Computed values

PtSr₄ (Cmce)
functional: r2SCAN+rVV10
G: 10 GPa
Young's modulus of elasticity: 24 GPa

Ga₂ZnCu₄GeS₈ (P4̄2m), (110) slab
functional: r2SCAN+rVV10
surface energy: 0.78 J/m^2

Ge₂P₂Se₆ (P2₁/c)
functional: HSE06+D3
E_f: -0.16 eV per atom

Mg₉Zn₂O₁₁HF (R3̄m)
functional: r2SCAN+rVV10
electron DOS mass: 0.40 m₀
m*_DOS,h: 3.47 m₀
minimum interband spacing to the next-higher band over near-edge electron states: 0.12 eV
minimum directional electron effective mass: 0.34 m₀
abs(E_c↑ − E_c↓): 0.00 eV
energy separation to the next conduction band at the CBM: 0.12 eV